[DD-RSH-CAM] orthorhombic Al2As3In2P (space group Amm2), Sn_As center (site 1 of 2), 1-in-12 replacement (remark: doubtful): net spin moment of the cell = 0.250 μB, largest spin moment on one atom = 0.041 μB
[DFT (PBEsol)] tetragonal LuNbO8Si2 (space group I-4), neutral V_Nb center, simulation box of 48 atoms: net spin moment of the cell = 5 μB, largest spin moment on one atom = 0.436 μB
[DFT (PBEsol)] rhombohedral CdMgTe2 (space group R3m), Ga_Mg center (site 1 of 2), 1-in-8 replacement (remark: doubtful: the moment doesn't fit the electron count, so bands are partly filled on this k-mesh): net spin moment of the cell = 0.622 μB, largest spin moment on one atom = 0.147 μB
[DFT (PBEsol)] α-zinc orthovanadate, Ag_Zn center (site 2 of 2), 1-in-6 replacement: net spin moment of the cell = 1 μB, largest spin moment on one atom = 0.426 μB
[DFT (PBEsol)] hexagonal Al3AsSb2 (space group P63mc), neutral Al_As center, simulation box of 48 atoms (remark: doubtful: the moment doesn't fit the electron count, so bands are partly filled on this k-mesh): net spin moment of the cell = 1.556 μB, largest spin moment on one atom = 0.245 μB
[PBE0] rhombohedral IrO6Sr4 (space group R-3c), As_O center, 1-in-24 replacement: net spin moment of the cell = 3 μB, largest spin moment on one atom = 0.567 μB
[HSE03] tetragonal nickel aluminum oxide (space group I41/amd), Se_Ni center, 1-in-4 replacement: net spin moment of the cell = 6 μB, largest spin moment on one atom = 1.739 μB
[mBEEF] Sr3IrO6 (space group R-3), Cl substituting for O (site 1 of 2), 1 in 24 (remark: not the ground state): net spin moment of the cell = 11 μB, largest spin moment on one atom = 1.593 μB
[r²SCAN+D3(BJ)-ATM] monoclinic lithium superoxide (space group P21/c), N_O center (4-fold site), 1-in-32 replacement (remark: doubtful: the cell isn't fully relaxed): net spin moment of the cell = 3 μB, largest spin moment on one atom = 0.355 μB
[DFT (PBEsol)] monoclinic GeO10Si4 (space group Cm), F_O center (site 3 of 7), 1-in-20 replacement: net spin moment of the cell = 1 μB, largest spin moment on one atom = 0.173 μB
[r2SCAN meta-GGA] Ca6SnO8 (space group Fm-3m), Ga substituting for Sn, 1 in 4: net spin moment of the cell = 0.999 μB, largest spin moment on one atom = 0.128 μB
[r2SCAN meta-GGA] cubic calcium fluoride (space group Fm-3m), Nb_Ca center, 7.69% Nb-doped (remark: doubtful: a missing or small moment may come from starting with too little spin, or none): net spin moment of the cell = 1 μB, largest spin moment on one atom = 0.690 μB
[HISS] rhombohedral La2Ni9Sr (space group R-3m), neutral Sr_La center, simulation box of 36 atoms (remark: doubtful): net spin moment of the cell = 9.537 μB
[r²SCAN+rVV10] triclinic Mo3Se3Te5W (space group P1), neutral Mo_Te center (site 2 of 5), simulation box of 24 atoms: net spin moment of the cell = 2 μB, largest spin moment on one atom = 1.710 μB
[r2SCAN meta-GGA] hexagonal BrCl2Rb (space group P63/mmc), neutral V_Rb center, simulation box of 32 atoms: net spin moment of the cell = 1 μB, largest spin moment on one atom = 0.055 μB
[r2SCAN meta-GGA] CuAl2O4 (space group Fd-3m), Cl substituting for O, 3.12% Cl: net spin moment of the cell = 7 μB
[DFT-LDA] rhombohedral As2Ba3O8 (space group R-3m), P_O center (2-fold site), 1-in-16 replacement: net spin moment of the cell = 1 μB
[rVV10] trigonal CoNbTe2 (space group P3m1), neutral V_Co center, simulation box of 36 atoms (remark: doubtful: the moment doesn't fit the electron count, so bands are partly filled on this k-mesh): net spin moment of the cell = 0.756 μB, largest spin moment on one atom = 0.101 μB
[r²SCAN+D3(BJ)] In3GaP3As (space group Amm2), neutral P vacancy (next to 1 Ga and 3 In), 32-atom cell (remark: doubtful): net spin moment of the cell = 0.333 μB, largest spin moment on one atom = 0.038 μB
[HISS] antifluorite Mg2Ge (space group Fm-3m), Ta substituting for Mg, 1 in 32 (remark: doubtful: the moment doesn't fit the electron count, so bands are partly filled on this k-mesh): net spin moment of the cell = 2.25 μB, largest spin moment on one atom = 1.129 μB
[DFT (PBEsol)] monoclinic Ge6Si5Sn (space group P2), neutral Si_i center, simulation box of 24 atoms (remark: doubtful): net spin moment of the cell = 0.059 μB
[DFT (PBEsol)] Ti8Co3Ag (space group P4/mmm), Cu substituting for Ag, 1 in 4 (remark: doubtful): net spin moment of the cell = 2.966 μB
[DFT (PBEsol)] orthorhombic Al4AsP3 (space group Amm2), neutral V_P center (site 3 of 4), simulation box of 32 atoms (remark: doubtful: the k-mesh, or the interpolation on it, may be too coarse): net spin moment of the cell = 0.481 μB, largest spin moment on one atom = 0.050 μB
[r2SCAN meta-GGA] B-vanadium(V) oxide, Pt_V center, 8.33% Pt-doped: net spin moment of the cell = 1 μB, largest spin moment on one atom = 0.439 μB